crystal & space group & system & functional & remark & result \\
\hline
AlAs & F-43m & in uniaxial strain normal to (100), lateral lattice held & DFT-PBEsol & - & true tensile stress σ at ε = 18% 16.0 GPa; true tensile stress σ at ε = 21% 17.8 GPa; true tensile stress σ at ε = 24% 19.3 GPa; true tensile stress σ at ε = 27% 20.6 GPa; true tensile stress σ at ε = 30% 21.5 GPa; true tensile stress σ at ε = 33% 21.9 GPa \\
fourth transition state in the aqueous cleavage of the Si-N bond of SiF3-NHSiF3 (a cluster model of silicon nitride) by water & - & 3 further explicit waters, in pure water, associative path; at this point: Si-N breaks & ωB97M-V/SMD//B3LYP-D4 & - & WBI(Si–N_leaving) 0.22; intrinsic atomic orbital partial charge on the central silicon atom 2.06 e; leaving N atom charge (IAO) -1.03 e \\
(Ca, Si)-codoped w-AlN with Ca on 16.7% and Si on 16.7% of cation sites & - & (0001) film at +3% biaxial strain, one quasi-random Al32Ca8Si8N48 cell, lowest unconstrained path found for polarization reversal in 48 formula units & HSE06 on r²SCAN+rVV10 geometries & not checked against measurements & polarization switching barrier 56.7 meV per formula unit \\
La/V co-doped tetragonal HfO$_2$ (P42/nmc) with 9.38% La and 9.38% V on the cation sites & - & stress-free, one quasi-random Hf26La3V3O64 cell & DFT-r2SCAN & the same calculation in r2SCAN+rVV10 missed its lab check; the tetragonal cell is distorted, and is tetragonal only on average & mean static k value at fixed strain 33.5; smallest eigenvalue of the static ε$_r$ tensor at zero strain change 24.1; median principal value of the static relative permittivity tensor, constant strain 36.7; ε$_{max}$^S (static, largest principal value) 39.6 \\
clean (111) surface of copper & - & band of the C-H stretch of CH bonded to two C (one mode per cell) at the reacting site after the step RuCp2 → Ru(C5H5)* + C5H5*, 0.9 nm² cell & DFT-PBEsol & the product may have lower forms & mean bond length ⟨r⟩ of the stretching bonds 1.100 Å \\
cubic BAs & F-43m & interstitial H, charge +1, Cs symmetry, local vibrational mode: the 2nd highest of 3 & DFT-r2SCAN & less sure, as it changed much with one k-point & harmonic isotope shift for ¹¹B → ¹⁰B at a B atom 1.26 Å from the defect's H 13.7 1/cm \\
HfZrO4 & Cmmm & Re on Zr's site, with the pure elements as reservoirs & DFT-HSE06 & a hybrid suits this metal reservoir poorly; not checked against measurements & charge-state -1 formation energy (E$_F$ at the VB maximum) 11.22 eV; charge-state -2 formation energy (E$_F$ at the VB maximum) 16.15 eV \\
HfO$_2$($\bar{1}$11) (monoclinic, clean surface) & - & band of the antisymmetric deformation of CH3 bonded to Si (mixed with the umbrella of CH3 bonded to N; 4 modes per cell) at the reacting site after the step SiMe2(NMe2)2 → SiMe2(NMe2)* + NMe2*, 1.3 nm² cell & r²SCAN+rVV10 & such values missed their lab check in r2SCAN+rVV10; the product may have lower forms & harmonic vibrational frequency of the band's lowest mode 1427 1/cm; harmonic vibrational frequency of the band's highest mode 1445 1/cm \\
vanadium-doped SnO$_2$ (space group P42/mnm) with 4.17% of the tin substituted (1.1×10²¹ dopant atoms/cm³) & - & periodic array of neutral dopants, at the undoped r2SCAN lattice, no spin-orbit coupling & TASK on r²SCAN geometries & not checked against measurements; one dopant per cell can't show mixed charge states & number of delocalized host-band carriers per dopant atom 0.00 \\
amorphous oxide of Ga and Zn in the atomic ratio 1:2 & - & Zn atom (bonded to 5 O; 3.04 Å from the defect) at an O vacancy (charge +2; the missing O was bonded to 2 Ga and 1 Zn; nearest metals Zn at 2.8 Å, Ga at 2.9 Å, Ga at 3.0 Å, Zn at 3.0 Å and Ga at 3.3 Å) & DFT-r2SCAN & such values missed their lab check; a learned potential made the glass; includes a lasting rearrangement of the glass; the sign means little, as η is near 1 & nuclear quadrupole coupling constant C_Q of ⁶⁷Zn 16.0 MHz; asymmetry parameter of the nuclear quadrupole interaction 0.97 \\
β-Si$_3$N$_4$(0001) substrate with reactive-site densities of 6.0 NH$_2$/nm² and 6.0 NH/nm² & - & reaction N-H* + Fe(iPr-amd)2 → N-Fe(iPr-amd)* + HiPr-amd (first ligand exchange; iPr-amd = N,N'-diisopropylacetamidinato), 1.50 nm² cell & r²SCAN+rVV10 & not checked against measurements & energy of adsorption before reaction, with negative values for bound states -0.95 eV; ΔE$_{rxn}$ from the separated reactants to the separated products 0.30 eV; overall reaction energy at the best site found, separated reactants to separated products -0.04 eV; reaction energy to the adsorbed product state, referenced to the separated reactants, before desorption -0.53 eV; energy required to desorb the gaseous product 0.83 eV \\
bare GaN(10$\bar{1}$0) surface & - & ordered monolayer of the amine C10H6F17N (R-NH2 → RNH2*, R = 1H,1H,2H,2H-perfluorodecyl), 3.04 molecules per nm², 1 per cell & BEEF-vdW on rev-vdW-DF2 geometries & this kind of calculation missed its lab check; such changes were mostly too negative; protons moved, so the layer isn't quite the equation's product & work function shift relative to the uncoated surface, from the vacuum potential step in the absence of band bending 0.26 eV \\